DFT results

According to GGA-PBEsol, Cu6Al2B (Fm-3m) (remark: without LO-TO splitting) has a top zone-centre optical mode of 643 cm⁻¹.
At the GGA-PBEsol level, Ni5Al (Cmmm) (-4.5% uniaxial strain along [001], other dimensions held) shows a mean density of states in a window of roughly ±0.2 eV centred on EF of 1.093 states/eV per atom, a spin polarization around the Fermi energy of -38.48 %, a maximum local spin moment of 0.277 Bohr magnetons, a strain energy per atom of 20.19 meV per atom and a σ_uniaxial (tensile > 0) of -14.02 GPa.
According to r²SCAN, Cd2HgZnSe3S (Pmm2) has a softest optical mode frequency at q = 0 (negative if unstable) of 22.91 cm⁻¹.
According to GGA-PBEsol, Cd5S4Te (I-4m2) has an average volume per atom of 26.4 Å^3/atom.
According to r²SCAN, La2Mn3CoGe4 (C222) has a mean nearest-neighbour (NN) distance of cobalt for a coordination number of 4 of 2.492 Å.
At the GGA-PBEsol level, InGa2AlSb4 (Amm2) shows an elastic-constant Debye temperature TD of 236.3 K.
According to DD-RSH-CAM, CsKScBiSe4 (P2/m) has a calculated energy band gap of 2.53 eV.
According to r²SCAN, Rb2PBr5 (I4mm) has a softest optical mode frequency at q = 0 (negative if unstable) of 26.89 cm⁻¹.
According to GGA-PBEsol, TiTa2SiC4 (P3m1) has a softest optical mode frequency at q = 0 (negative if unstable) of 61.49 cm⁻¹.
At the GGA-PBEsol level, BeAl2Se4 (I-4) shows a conduction-band effective mass of 0.39 m_0.
At the r²SCAN level, MnRu3Ga2 (P-3m1) shows a magnetization M of 0.40 μB/atom.
According to r2SCAN+D3(BJ)-ATM, Nb4S5Se3 (Cm) has a formation energy of -1.17 eV atom⁻¹.
At the r²SCAN level, SrCd3S4 (P4/mmm) shows a formation energy of -1.13 eV atom⁻¹.
According to WC, Al2ScZn (F-43m) has a mean density of states in a window of roughly ±0.2 eV centred on EF of 0.696 states/eV per atom.
According to optB86b-vdW, Mg4Pt3AuGa2 (C2) (+3% biaxial strain in the (001) plane, other dimensions held) has a mean density of states in a window of roughly ±0.2 eV centred on EF of 0.320 states/eV per atom.
At the Stillinger-Weber (force field) level, Cd8SeTe7 (P-4m2) shows a bulk modulus B0 of 44 GPa.